Simulation summary

Task: estimate the r2SCAN result for BaPt(BO3)2 in R-3, no. 148.
Answer: electron polaron coupling constant α 3.83, electron-polaron binding energy E_b 178 meV, effective mass of the electron polaron 5.2 m₀, Fröhlich coupling constant α for holes 4.13, hole polaron binding energy 195 meV and averaged LO-phonon energy E_LO 44 meV

Q: What does r2SCAN give for CuAl5Te8 in C2?
A: The refractive index for light polarized at θ = 11° from z and φ = 0° from x is 2.771, the refractive index for light polarized at θ = 79° from z and φ = 180° from x is 2.783 and the n_b is 2.787.

Task: estimate the r2SCAN + spin-orbit coupling result for electrons in PrCuPb in P63/mmc (remark: The undoped crystal's own electrons and holes change the coefficient by 10 μV/K or more up to 10²¹ per cm³ at 300 K, up to 10²¹ at 600 K and up to 10²¹ at 900 K, and the second set's often at heavier doping and lower temperature too. Those values hang on the overlap, and on giving electrons and holes the same relaxation time. r2SCAN can close a real gap. In the DFT code and without spin-orbit coupling, HSE06 gives these bands no gap).
Answer: Seebeck coefficient α for a doping density of 1e+18/cm³ at 300 K -7 μV/K, Seebeck coefficient α for a doping density of 1e+19/cm³ at 300 K -7 μV/K, Seebeck coefficient α for a doping density of 1e+20/cm³ at 300 K -8 μV/K and Seebeck coefficient α for a doping density of 1e+21/cm³ at 300 K -12 μV/K

Task: estimate the r2SCAN result for InGaO2 in R-3m (at 600 K) (remark: metallic, and in good metals electrons carry most of the heat; the lattice part leaves out scattering by electrons, so may be too high).
Answer: lattice thermal conductivity κ_L of an individual 100 nm crystallite along the a axis 7.3 W/m-K, intragranular κ_lat along the b axis (grain size 100 nm) 7.3 W/m-K and grain-interior phonon thermal conductivity parallel to c at 100 nm grain size 3.4 W/m-K

Q: What does r2SCAN + spin-orbit coupling give for p-type conduction in Sr4SbAsO in I4mm, no. 107?
A: The Seebeck coefficient α for a doping density of 1e+18/cm³ at 900 K is 630 μV/K, the Seebeck coefficient α for a doping density of 1e+19/cm³ at 900 K is 433 μV/K, the Seebeck coefficient α for a doping density of 1e+20/cm³ at 900 K is 243 μV/K and the Seebeck coefficient α for a doping density of 1e+21/cm³ at 900 K is 96 μV/K.

Q: What does HSE06 give for CB electrons in ZnSnP14 in Pnma, no. 62?
A: The Seebeck coefficient α for a doping density of 1e+18/cm³ at 300 K is -633 μV/K, the Seebeck coefficient α for a doping density of 1e+19/cm³ at 300 K is -434 μV/K, the Seebeck coefficient α for a doping density of 1e+20/cm³ at 300 K is -236 μV/K and the Seebeck coefficient α for a doping density of 1e+21/cm³ at 300 K is -57 μV/K.

Task: estimate the r2SCAN+rVV10 and r2SCAN result for CaHI in P4/nmm, no. 129.
Answer: averaged LO-phonon energy E_LO 42 meV

Task: estimate the r2SCAN+U result for Cu2FeAsO6 in P1, no. 1 (T = 600 K).
Answer: lattice thermal conductivity κ_L of an individual 100 nm crystallite along the a axis 3.0 W/m-K, intragranular κ_lat along the b axis (grain size 100 nm) 2.9 W/m-K and grain-interior phonon thermal conductivity parallel to c at 100 nm grain size 2.9 W/m-K